Calculated properties

## TaSn$_{3}$S$_{6}$Se$_{2}$, 2D form
r2SCAN+SOC results
electronic density of states near the Fermi level (within about 0.4 eV): 0.165 states/eV per atom